Calculations on Zr2VB4 (zirconium vanadium boride) (space group Immm, orthorhombic) (-2.4% biaxial strain in the (001) plane) with DFT (PBEsol) yield a lowest optical-branch frequency at the BZ center (negative for an imaginary mode) of 177.7 cm⁻¹.

Calculations on M'-YTaO4 (space group P2/c) (-1% biaxial strain in the (100) plane) with DFT (PBEsol) yield a lowest optical-branch frequency at the BZ center (negative for an imaginary mode) of 121.6 cm⁻¹, an average high-frequency dielectric constant of 4.722 and a static refractive index n(0) averaged over directions of 2.173.